NbMoCr2C2 (110) in P4mm, 6.5 Å thick layer
functional: PBEsol
N(E) within ~0.2 eV of EF: 0.828 states/eV per atom

CaMgLa2 in P4/mmm, (110) surface, 14.1 Å film
functional: HSE03+SOC
computed energy band gap: 0.00 eV

Sc4AuZnGa2 in R-3m, point defect Cu(Zn), 1-in-4 replacement
functional: PET-OMat-S (machine-learned potential)
substitution energy: 0.20 eV

TaV3Pt12 in Fmm2
functional: PET-OMAD-S (machine-learned potential)
ΔHf: -0.55 eV per atom